Formula	Symmetry	Case	Functional	Remark	Result
Zr3O2	-	(10-11) film, about 12 Å thick	OFR2	-	density of states N(E) averaged over approximately EF ± 0.2 eV 0.524 states/eV per atom
tetragonal BaPt₄Si₄(100) surface	I4/m, tetragonal	film thickness 16.9 Å	GGA-PBEsol	doubtful	density of states N(E) averaged over approximately EF ± 0.2 eV 0.321 states/eV per atom
KGa	Pnma	(001) surface, 12.7 Å film	r²SCAN	doubtful	density of states N(E) averaged over approximately EF ± 0.2 eV 0.487 states/eV per atom
CaLa2O2	-	(101) film, about 12 Å thick (on the ordered crystal's own axes), with Nd for the outermost La	GGA-PBEsol	-	density of states N(E) averaged over approximately EF ± 0.2 eV 1.393 states/eV per atom; spin polarization ratio near the Fermi energy 44.42 %; maximum local spin moment 3.133 μB
MgNi2Al	P4/mmm	(110) surface, 6.1 Å film	GGA-PBEsol	-	density of states N(E) averaged over approximately EF ± 0.2 eV 0.593 states/eV per atom
CaCu2Si	P63/mmc	-	GGA-PBEsol	-	density of states N(E) averaged over approximately EF ± 0.2 eV 0.381 states/eV per atom; Hill shear modulus 43.09 GPa; VRH Young's modulus 108.2 GPa; stiffness matrix element C11 199.9 GPa; stiffness matrix element C12 63.16 GPa; stiffness matrix element C13 19.99 GPa
hexagonal Al₃RuSn₂Y₃	P6̄2m, hexagonal	-	HSE	-	density of states N(E) averaged over approximately EF ± 0.2 eV 0.201 states/eV per atom
HfNi2Si2	P4/nmm	(100) surface, 3.7 Å film	r²SCAN	doubtful	density of states N(E) averaged over approximately EF ± 0.2 eV 0.622 states/eV per atom
orthorhombic Pd₃V₂(001) surface	Cmcm, orthorhombic	film thickness 8.7 Å	r²SCAN	-	density of states N(E) averaged over approximately EF ± 0.2 eV 1.098 states/eV per atom
monoclinic FeIr₂	C2/m, monoclinic	-	r²SCAN+rVV10	not the ground state	density of states N(E) averaged over approximately EF ± 0.2 eV 0.905 states/eV per atom; spin polarization ratio near the Fermi energy 7.68 %; maximum local spin moment 3.173 μB
MgPtSn	P-62m	-	MS-PBEl	-	density of states N(E) averaged over approximately EF ± 0.2 eV 0.310 states/eV per atom
tetragonal AgSr₈(101) surface	I4/mmm, tetragonal	film thickness 8.4 Å	GGA-PBEsol	doubtful	density of states N(E) averaged over approximately EF ± 0.2 eV 1.180 states/eV per atom
AgAuCuSn	-	(010) surface slab, thickness ≈ 9 Å, indices referred to the ordered cell, Pd substituted for the outermost Ag	r²SCAN	doubtful	density of states N(E) averaged over approximately EF ± 0.2 eV 0.348 states/eV per atom
orthorhombic Ag₅Cu	Amm2, orthorhombic	-	r²SCAN	-	density of states N(E) averaged over approximately EF ± 0.2 eV 0.274 states/eV per atom
HfZrCN	I-4m2	(100) surface, 4.6 Å film	HSE	doubtful	density of states N(E) averaged over approximately EF ± 0.2 eV 0.270 states/eV per atom
LaGaAl3	I4mm	(100) surface, 8.5 Å film	HSE	-	density of states N(E) averaged over approximately EF ± 0.2 eV 0.360 states/eV per atom
orthorhombic HfZn₄Zr(100) surface	Immm, orthorhombic	film thickness 8.5 Å	GGA-PBEsol	-	density of states N(E) averaged over approximately EF ± 0.2 eV 1.053 states/eV per atom
tetragonal Ag₄Al₅	I4/mmm, tetragonal	-	DFT-LDA	-	density of states N(E) averaged over approximately EF ± 0.2 eV 0.348 states/eV per atom
monoclinic Ir₃Se₂Te₄(110) surface	C2/m, monoclinic	film thickness 15.4 Å	DFT-LDA	-	density of states N(E) averaged over approximately EF ± 0.2 eV 0.357 states/eV per atom
hexagonal Hg₂U	P6/mmm, hexagonal	-	TASK	-	density of states N(E) averaged over approximately EF ± 0.2 eV 0.699 states/eV per atom; average Fermi velocity 2.978 10⁵ m/s; spin polarization ratio near the Fermi energy 63.86 %; maximum local spin moment 3.230 μB
tetragonal Co₂HfSc(110) surface	P4/mmm, tetragonal	film thickness 8.8 Å	r²SCAN	-	density of states N(E) averaged over approximately EF ± 0.2 eV 0.588 states/eV per atom; spin polarization ratio near the Fermi energy -5.37 %; maximum local spin moment 1.320 μB
orthorhombic BiNiZr	Cmcm, orthorhombic	2D sheet, thickness 1 layer	HSE06+D3(BJ)	-	density of states N(E) averaged over approximately EF ± 0.2 eV 0.412 states/eV per atom
rhombohedral GaMgNiSr(112̄0) surface	R3m, rhombohedral	film thickness 4.2 Å	HSE12s	doubtful	density of states N(E) averaged over approximately EF ± 0.2 eV 0.710 states/eV per atom
tetragonal Ga₃MgPt	I4mm, tetragonal	-	HSE	-	density of states N(E) averaged over approximately EF ± 0.2 eV 0.286 states/eV per atom